Simulation summary

Q: What does r2SCAN+rVV10 give for the reaction Al-O + H2 → Al-H + H-O of one molecule with one Al-O bond in a-Al₂SiO₅ (one typical site: 1.87 Å bond, attacked Al with 5 O neighbors, leaving O with 4 Al neighbors, angles to the bond 84°, 123° and 138°) (remark: not checked against measurements; a learned potential made the glass; the search is unsure in glasses with a metal)?
A: The energy of the pre-reaction complex relative to the gas-phase molecule and the bare glass is 0.23 eV.